Q: What does r2SCAN give for neutral V$_\text{S}$ (next to 2 Mo and 1 Nb) in a sheet of NbW$_2$Mo$_2$S$_{10}$ (30-site supercell, all Δμ = 0 relative to the elemental phases) (remark: doubtful: it includes the strain energy of another functional's geometry)?
A: The E$_f$ is 2.8 eV.

Task: estimate the vdW-DF result for a sheet of Ta2NbMo2S10 (Cm) (1 layer).
Answer: electron work function 6.1 eV

Q: What does HSE06 give for RhCo$_5$Ni$_2$ (Pmmn) (remark: doubtful: the cells may be in different spin or electronic states, so their differences needn't come from the stated change)?
A: The net spin moment is 1.5 Bohr magnetons per atom.

Task: estimate the PBEsol result for Ti$_3$Au$_5$(110) (P4/mmm) (thickness t = 12.0 Å).
Answer: electron work function 4.6 eV